First-principles data

Compound; Symmetry; Theory; Remark; Formation energy [eV per atom]
Ru7Ge2Si5; P4/mmm; r²SCAN; -; -0.52
Ag5Cu4; P31m; GGA-PBEsol; -; 0.11
Rh2Co4Pt; R3m, #160; vdW-DF2; doubtful: it includes the strain energy of another functional's geometry; 0.19
Ti3Sn; I4/mmm, #139; PET-OMAD-S (machine-learned potential); -; -0.33
RuIrCo4; Amm2; GGA-PBEsol; -; 0.07
Sn3Ge4C; P3m1, #156; r²SCAN; -; 0.37
CoNi2InSb; P-6m2, #187; GGA-PBEsol; -; -0.08
MgAuCu2; I4/mmm; r²SCAN+SOC; doubtful: it includes the strain energy of another functional's geometry; -0.22
MgPb3S2SeTe; I4mm, #107; GGA-PBEsol; -; -0.61
Ba3As2S8; P-3m1, #164; r²SCAN; -; -1.31
ScHf3Pt2; Pmc21, #26; BLYP; doubtful: it includes the strain energy of another functional's geometry; -0.90
YPt2Ga; P63/mmc; SevenNet-l3i5 (machine-learned potential); -; -1.06
SrZn3; R-3m, #166; OFR2; doubtful: it includes the strain energy of another functional's geometry; -0.22
SrInAlGe2; P3m1, #156; PBEsol+D3; doubtful: it includes the strain energy of another functional's geometry; -0.36
AgCuAu2Sn2; Immm; PET-OMat-S (machine-learned potential); -; -0.10
Au2AgAl; P4/mmm; HSE; doubtful: it includes the strain energy of another functional's geometry; -0.25